Simulation summary

Crystal, Case, Functional, Remark, Principal ¹³C hyperfine coupling constant of smallest magnitude [MHz], Principal ¹³C hyperfine coupling constant of intermediate magnitude [MHz], ¹³C hyperfine principal value A_zz (largest in magnitude) [MHz], Core spin-polarisation contribution to the ¹³C Fermi contact term [MHz]
4H-carborundum, "Vac_Si–F_C center, 4H polytype, charge +2, spin 3/2, on the hexagonal site of Si and the quasi-cubic site of C, about Cs symmetry, nucleus: C with 4 Si at 1.88 to 1.89 Å, 2.91 Å from the atom with the most spin, mean of 2 alike", hybrid DFT (HSE06), a state with opposed spins is lower; not HSE06's ground state, 4.83, 4.94, 9.57, -1.50